First-principles data

| formula | symmetry | system | theory | remark | result |
|---|---|---|---|---|---|
| fluorinated monoclinic HfO2(-111), with 18.3 F per nm² | - | N atom (bonded to 2 C and Zr; one of 2 alike) of intact adsorbed ZrCp(NMe2)3, coverage 0.76 per nm² | r2SCAN on r2SCAN+rVV10 geometries | the surface is metastable, as it has a lower form; partly dissociated, with a bond stretched by over 18%; a bond of the surface opens | N Bader charge (ground state) -1.28 e; net Bader charge of the core-ionized nitrogen atom, core-hole charge included -1.21 e; change in adsorbate Bader electron population from the ground state to the core-hole state (overestimates electron transfer) 0.11; range of initial-state N 1s core-level shifts among like atoms (max − min) 0.26 eV |
| amorphous In-Ga oxide (In:Ga = 2:1) | - | O atom (bonded to 2 In and 2 Ga; to 1 In and 2 Ga without the defect; 3.27 Å from the defect) at interstitial H (charge -1; as a hydroxyl; nearest metals Ga at 2.5 Å, In at 2.5 Å, In at 2.9 Å, In at 2.9 Å and Ga at 2.9 Å) | LAK on r2SCAN geometries | such values missed their lab check; a learned potential made the glass; metals trap two of the electrons, and in HSE06 such forms are almost never as stable as charge +1; includes a lasting rearrangement of the glass | nuclear quadrupole coupling constant C_Q of ¹⁷O -1.42 MHz |
| a-In–Ga–Zn–O with cation ratio In:Ga:Zn = 1:1:2 | - | O atom (bonded to 1 Ga and 2 Zn; 3.30 Å from the defect) at interstitial H (charge -1; as H on metal; nearest metals Ga at 1.7 Å, Zn at 2.2 Å, In at 2.2 Å, Zn at 2.8 Å and In at 3.1 Å) | HSE06 on r2SCAN geometries | such values missed their lab check; a learned potential made the glass; usually not the lowest form at this charge | nuclear quadrupole coupling constant C_Q of ¹⁷O 4.55 MHz |
| GaN(10-10) with 1 ML of NH2 on Ga and 1 ML of H on N (1 ML = one per top-layer atom of that element) | - | surface N atom (bonded to 3 Ga, and to Ga of the adsorbate; 1.7 Å below the adsorbate-free surface's top heavy atom) beside the adsorbed product of the step N-H* + GaMe3 → N-GaMe2* + CH4, coverage 1.01 per nm² | HSE06 ΔSCF on r2SCAN+rVV10 geometries | its lab check passed, but had no case like this; the product may have lower forms | BE(N 1s) relative to E_vac of the surface prior to adsorption (single-line experimental calibration) 401.23 eV; ΔE_B(N 1s) relative to the substrate line 0.04 eV |
| wurtzite AlN with Ca on 8.33% of the cation sites and Ti on 8.33% of the cation sites | - | (0001) film at -3% biaxial strain, one quasi-random Al40Ca4Ti4N48 cell, uniform polarization reversal through the layered hexagonal structure | PBEsol | not checked against measurements | switching barrier E_b 566.7 meV per formula unit; total energy change on polarization reversal with the dopant configuration frozen 12.1 meV per formula unit; ½ΔP on switching, c-axis component 141.1 μC cm⁻² |
| reaction 5 Al(CH3CH(CH2)CH3)3(g) + Ni(Me-amd)2(g) → NiAl3(s) + 2 Al(CH3CH(CH2)CH3)2(Me-amd)(g) + 11 CH3C(CH2)CH3(g) + 11/2 H2(g) | - | Me-amd: N,N'-dimethylacetamidinate | RPBE//rev-vdW-DF2 | this method missed its lab check, putting depositions too far uphill | electronic reaction energy ΔE_r 0.16 eV; Gibbs reaction energy at 200 °C, all gases at 1 bar each -9.92 eV; Gibbs reaction energy at 300 °C, all gases at 1 bar each -11.70 eV; Gibbs reaction energy at 400 °C, all gases at 1 bar each -13.49 eV |
| metal-insulator-metal stack of monoclinic (010) HfO2 with (001) TiN electrodes and an additional oxygen dose of 7.5 × 10¹⁴ atoms/cm² | - | N atom (bonded to 1 N at 1.40 Å and 3 Ti at 2.00 to 2.08 Å; bonded to the added N; in the electrode's outer plane) at interstitial N (in the electrode's outer plane) in a stack | PBEsol ΔSCF on r2SCAN geometries | atoms' shifts narrowly missed their lab check; one small model of the interface; includes a wider rearrangement of the stack | N 1s core-electron binding energy (CEBE) from the Fermi level, with one-line calibration to experiment 397.57 eV; N 1s XPS chemical shift from the mean line of the electrode interior in the defect-free stack 0.28 eV; initial-state N 1s CLS vs. the mean electrode-interior line without the defect -0.06 eV; core-hole relaxation part of the N 1s chemical shift with respect to the average line inside the electrode in the pristine structure 0.34 eV |
| the reaction acac* → CH3CCHC(CH3)O* + O* on Al-terminated Ni2Al3(10-11) | - | acac: acetylacetonate | r2SCAN+rVV10//rev-vdW-DF2 | the same calculation in rev-vdW-DF2 missed its lab check | activation barrier relative to the adsorbed reactant 0.32 eV |
| Ti-doped antipolar orthorhombic Pbca Hf0.5Zr0.5O2 with 12.5% of the cation sites occupied by Ti | - | clamped to the polar phase's (001) plane at -2% biaxial strain, in its own lowest orientation, one quasi-random Hf14Zr14Ti4O64 cell | r2SCAN+rVV10 | not checked against measurements | shortest pseudocubic lattice parameter 4.896 angstrom; intermediate edge length of the pseudocubic cell 5.131 angstrom; pseudocubic long-axis length 5.206 angstrom |
| reaction H2* → 2 H* on Ru(10-15) precovered with 3.0 tmm per nm² | - | 1.35 nm² cell, tmm: trimethylenemethane | RPBE//rev-vdW-DF2 | not checked against measurements; the search may have missed a lower arrangement of the layer | surface reaction energy ΔE, each adsorbate in its own cell -0.59 eV |
| beta-trisilicon tetranitride | P6_3/m | complex of a titanium-on-silicon substitution and a nitrogen vacancy defect, on the N site with 3 Si neighbours at a mean 1.73 Å, net spin 0 μB at charge +3 and 1 μB at charge +2, in a metastable form at charge +3 | HISS | one charge is never the lowest (negative U); such values missed their lab check | vertical emission energy for radiative electron capture at charge state +3 4.99 eV; E_abs for hole photoemission to the valence band from q = +3 (vertical) 1.64 eV |
| clean InN(10-10) | - | reaction GeH4(g) → GeH3* + H* (dissociative adsorption; GeH3 goes to the N atom and H to the In atom) at two top atoms that face each other across a trough (bare In and bare N), 1.61 nm² cell | transition-state theory on RPBE//r2SCAN+rVV10 | r2SCAN+rVV10 missed its lab check on barriers | log10 r (r in s⁻¹ per free site), from the gas phase at 1 Torr and 400 °C -0.4; log10 r (r in s⁻¹ per free site), from the gas phase at 1 Torr and 550 °C 0.2; log10 r (r in s⁻¹ per free site), from the gas phase at 1 Torr and 700 °C 0.6 |
| tetragonal (P42/nmc) Hf0.5Zr0.5O2 with Eu on 12.5% of the cation sites and compensating vacancies on 3.12% of the O sites | - | stress-free, one quasi-random Hf14Zr14Eu4O62 cell | HSE06 | not checked against measurements; the tetragonal cell is distorted, and is tetragonal only on average; nearer to cubic than to tetragonal | shortest pseudocubic lattice parameter 5.132 angstrom; intermediate edge length of the pseudocubic cell 5.148 angstrom; pseudocubic long-axis length 5.148 angstrom |
| O-vacancy defect in an a-In-Nb-O film composition of In:Nb = 5:1 (atomic) | - | - | HISS | a learned potential made the glass; not checked against measurements; only 5 of 12 sites gave a value; in r2SCAN it would probably ionise first at most sites; a larger cell would probably lower r2SCAN's barrier at most sites | σ of the lowest one-hop vacancy barrier over sites, charge 0 0.34 eV |
| yttrium aluminum garnet (Y3Al5O12) | - | potassium interstitial, with the pure elements as reservoirs | r2SCAN with HSE06 band edges | a lower state may be missing; not checked against measurements | defect formation energy E^f for a mid-gap Fermi level 5.38 eV; most stable charge state with the Fermi level at midgap 1 e |
| amorphous InGaZnO4 | - | reaction Zn-O + H2 → Zn-H + H-O of one molecule with one Zn-O bond, at one 2.05 Å bond picked as typical, with the attacked Zn bonded to 5 O, and the leaving O to 2 In and 2 Zn at angles of 94°, 101° and 118° to the bond | r2SCAN+rVV10 | barely checked against measurements; a learned potential made the glass; probably about 0.2 eV too low, to judge by coupled cluster on molecules; the search is unsure in glasses with a metal; reducing the cations instead may be far more favourable | barrier height ΔE‡ relative to the infinitely separated molecule and glass 1.62 eV; activation barrier ΔE‡ referenced to the molecule's most stable precursor state at the bond 0.42 eV |
| the transition state of the gas-phase abstraction Al(N(CH3)2)3 + O → Al(CH3NCH2)(N(CH3)2)2 + OH | - | triplet path | ωB97X-D3(BJ) | - | unsigned imaginary frequency ν_i 1470 1/cm; r_Al–O (extra reactant–reactant bond) 1.75 angstrom; bond order (Mayer) of the additional Al···O bonding interaction between the reactants 1.13; sum of Hirshfeld atomic charges Σq over the fragment from reactant 1 0.39 e; total spin population on the atoms of the first reactant 1.44 |
| hexagonal lanthanum(III) oxide | P-3m1 | nickel-on-lanthanum substitution, net spin 2 μB at charge -1 and 1 μB at charge -2, in a metastable form at charge -1 | r2SCAN | it has rearranged away from the named sites; such energies were too low in their lab check | vertical emission energy for radiative electron capture at charge state -1 0.65 eV; vertical optical transition energy for electron ionization at q = -2 2.77 eV |
| Ta2Si | I4/mcm | free-standing 1.76 nm thick (101) film, 27 atomic layers, both faces Ta-terminated and cut 0.34 Å above the next Si layer, 300 K, current along [1-1-1], by projection on atomic spheres | r2SCAN | - | relative contribution of atomic layer 25 from the top (tantalum) to the ballistic conductance 7.4 %; relative contribution of atomic layer 26 from the top (silicon) to the ballistic conductance 1.0 %; relative contribution of atomic layer 27 from the top (tantalum) to the ballistic conductance 9.3 % |
| NiSi2 (nickel disilicide) | Fm-3m | vacancy-mediated palladium diffusion, on Si's site, paired with a vacancy of Si | PBEsol on r2SCAN geometries | not checked against measurements; a lower, disordered structure isn't counted; activation energies built on it missed their lab check | barrier to long-range 3D migration 1.68 eV; highest saddle-point energy for solute jumps, relative to the most stable solute–vacancy pair 1.68 eV |
| gaseous TeH(SH) | - | name: hydrido(sulfanyl)tellurium | binary-encounter-Bethe (BEB) theory on G0W0 levels//ωB97X-D3(BJ) | not checked against measurements | total electron-impact ionization cross section at 10 eV 0.397 Å²; total electron-impact ionization cross section at 12 eV 1.40 Å²; total electron-impact ionization cross section at 15 eV 3.23 Å²; total electron-impact ionization cross section at 20 eV 5.82 Å²; total electron-impact ionization cross section at 30 eV 8.84 Å²; total electron-impact ionization cross section at 50 eV 10.4 Å² |
| a-In–Ga–Zn–O with cation ratio In:Ga:Zn = 3:2:1 | - | O atom (bonded to 2 In and 1 Ga; 2.99 Å from the defect) at an O vacancy holding one H (charge -1; as H on metal; the missing O was bonded to 1 In, 1 Ga and 2 Zn; nearest metals Ga at 1.8 Å, Zn at 2.1 Å, In at 2.4 Å, Zn at 2.7 Å and Ga at 3.2 Å) | r2SCAN | such values missed their lab check; a learned potential made the glass; it may ionize in a larger cell; metals trap two of the electrons, and in HSE06 such forms are almost never as stable as charge +1 | nuclear quadrupole coupling constant C_Q of ¹⁷O 4.81 MHz; quadrupole asymmetry parameter η 0.47 |
| clean TiN(100) surface | - | surface Ti atom (bonded to 5 N, and to F of the adsorbate; 0.1 Å below the adsorbate-free surface's top heavy atom; one of 2 alike) beside intact adsorbed CH2F2, coverage 0.86 per nm² | RPBE ΔSCF on r2SCAN+rVV10 geometries | its lab check passed, but had no case like this; its calibration, in a metal, may not carry over | E_B(Ti 2p3/2) (E_F = 0, calibrated to one experimental line) 454.81 eV |
| HfO2/SiO2 doped with La on (001)-oriented Si | - | mean line of the regular Hf atoms inside the amorphous HfO2 in a stack | r2SCAN ΔSCF on HSE06 geometries | one small model of the interface | difference of the Hf 4f binding energy from that of gaseous HfF4 (the solid's counted from the valence band maximum of Si, and the gas's from the vacuum level) -8.71 eV |